First-principles data

| Formula | Space group | Functional | Theoretical E<sub>g</sub> [eV] |
|---|---|---|---|
| Ag<sub>2</sub>Pt<sub>5</sub>V | I4/mmm | HSE | 0.00 |